rev-vdW-DF2 predicts that an ordered monolayer of the alkyne C10H18 (R-C≡CH → RCC* + ½ H2, R = octyl) on bare Ta(110) (5.21 molecules per nm², 2 per cell) (remark: this kind of calculation missed its lab check; such changes were mostly too negative) has a change in work function after coating (Δφ) of -0.90 eV.
rev-vdW-DF2 predicts that an ordered monolayer of the alcohol C8H18O (R-OH → RO* + ½ H2, R = octyl) on Al(111) (clean surface) (surface density 3.63 molecules per nm², 1 in each cell) (remark: this kind of calculation missed its lab check; such changes were mostly too negative; a thicker slab binds a little more weakly) has a change in work function after coating (Δφ) of -1.41 eV.
BEEF-vdW on rev-vdW-DF2 geometries gives an ordered monolayer of the amine C6H7N (R-NH2 → RNH2*, R = phenyl) on bare Pt(111) (3.75 molecules per nm², 1 per cell) (remark: this kind of calculation missed its lab check; such changes were mostly too negative) a change in work function after coating (Δφ) of -2.57 eV.
optB88-vdW on rev-vdW-DF2 geometries predicts that an ordered monolayer of the carboxylic acid C7HF5O2 (R-COOH → RCOO* + H*, R = pentafluorophenyl, H* on a surface anion) on pristine (10-10) face of AlN (surface density 3.24 molecules per nm², 2 in each cell) (remark: this kind of calculation missed its lab check; such changes were mostly too negative) has a work function shift ΔΦ on coating (vacuum-level step, excluding band bending) of -0.74 eV.
BEEF-vdW on rev-vdW-DF2 geometries gives an ordered monolayer of the amine C12H27N (R-NH2 → RNH2*, R = dodecyl) on pristine α-Al2O3(1-102) (surface density 2.74 molecules per nm², 2 in each cell) (remark: this kind of calculation missed its lab check; such changes were mostly too negative) a work function shift ΔΦ on coating (vacuum-level step, excluding band bending) of -2.03 eV.
BEEF-vdW on rev-vdW-DF2 geometries gives an ordered monolayer of the amine C8H19N (R-NH2 → RNH2*, R = octyl) on bare rutile SnO2(110) (2.33 molecules per nm², 1 per cell) (remark: this kind of calculation missed its lab check; sensitive to the slab's thickness; such changes were mostly too negative) a work function shift ΔΦ on coating (vacuum-level step, excluding band bending) of -2.18 eV.
rev-vdW-DF2 gives an ordered monolayer of the aminosilane C8H21NSi (O-H* + R-SiMe2(NMe2) → O-SiMe2R* + HNMe2, R = butyl) on Si(111), with one OH on each top Si atom (surface density 2.61 molecules per nm², 1 in each cell) (remark: this kind of calculation missed its lab check; such changes were mostly too negative) a work function shift ΔΦ on coating (vacuum-level step, excluding band bending) of -0.18 eV.
rev-vdW-DF2 gives an ordered monolayer of the thiol C11H25NS (R-SH → RS* + ½ H2, R = 11-aminoundecyl) on Cu(100) (clean surface) (surface density 4.51 molecules per nm², 2 in each cell) (remark: this kind of calculation missed its lab check; without the metal adatoms that real thiolates bind; such changes were mostly too negative) a change in work function after coating (Δφ) of -2.18 eV.
BEEF-vdW on rev-vdW-DF2 geometries gives an ordered monolayer of the carboxylic acid C13H26O2 (R-COOH → RCOO* + H*, R = dodecyl, H* on a surface anion) on uncoated hexagonal La2O3 (0001) (surface density 4.99 molecules per nm², 2 in each cell) (remark: this kind of calculation missed its lab check; such changes were mostly too negative; includes a rearrangement of the surface) a work function shift ΔΦ on coating (vacuum-level step, excluding band bending) of -0.31 eV.
r2SCAN+rVV10 on rev-vdW-DF2 geometries gives an ordered monolayer of the carboxylic acid C7H5F9O2 (R-COOH → RCOO* + H*, R = 1H,1H,2H,2H-perfluorohexyl, H* on a surface anion) on pristine m-ZrO2(-111) (surface density 2.25 molecules per nm², 1 in each cell) (remark: this kind of calculation missed its lab check; such changes were mostly too negative) a work function shift ΔΦ on coating (vacuum-level step, excluding band bending) of -0.67 eV.
rev-vdW-DF2 predicts that an ordered monolayer of the thiol C2H6S (R-SH → RS* + H*, R = ethyl, H* on a surface anion) on bare wurtzite ZnO(10-10) (2.98 molecules per nm², 1 per cell) (remark: this kind of calculation missed its lab check; such changes were mostly too negative) has a work function shift ΔΦ on coating (vacuum-level step, excluding band bending) of -1.13 eV.
rev-vdW-DF2 predicts that an ordered monolayer of the carboxylic acid C7HF5O2 (R-COOH → RCOO* + ½ H2, R = pentafluorophenyl) on bare RuAl(110) (3.19 molecules per nm², 2 per cell) (remark: this kind of calculation missed its lab check; r2SCAN+rVV10's magnetism here may be an artefact; such changes were mostly too negative) has a change in work function after coating (Δφ) of 0.24 eV.
rev-vdW-DF2 gives an ordered monolayer of the sulfonic acid C18H38O3S (R-SO3H → RSO3* + H*, R = octadecyl, H* on a surface anion) on bare rutile TiO2(110) (2.61 molecules per nm², 1 per cell) (remark: this kind of calculation missed its lab check; sensitive to the slab's thickness; such changes were mostly too negative) a work function shift ΔΦ on coating (vacuum-level step, excluding band bending) of -1.06 eV.
BEEF-vdW on rev-vdW-DF2 geometries predicts that an ordered monolayer of the carboxylic acid C13H10O2 (R-COOH → RCOO* + H*, R = biphenyl-4-yl, H* on a surface anion) on pristine (10-10) face of GaN (surface density 4.06 molecules per nm², 2 in each cell) (remark: this kind of calculation missed its lab check; such changes were mostly too negative) has a work function shift ΔΦ on coating (vacuum-level step, excluding band bending) of -1.20 eV.
BEEF-vdW on rev-vdW-DF2 geometries predicts that an ordered monolayer of the carboxylic acid C13H26O2 (R-COOH → RCOO* + H*, R = dodecyl, H* on a surface anion) on bare tetragonal SrTiO3(001), SrO-ended (surface density 4.95 molecules per nm², 3 in each cell) (remark: this kind of calculation missed its lab check; such changes were mostly too negative; includes a rearrangement of the surface) has a work function shift ΔΦ on coating (vacuum-level step, excluding band bending) of 2.14 eV.
rev-vdW-DF2 gives an ordered monolayer of the sulfonic acid C18H38O3S (R-SO3H → RSO3* + ½ H2, R = octadecyl) on Ir(111) (clean surface) (surface density 4.49 molecules per nm², 2 in each cell) (remark: this kind of calculation missed its lab check; such changes were mostly too negative) a change in work function after coating (Δφ) of -1.99 eV.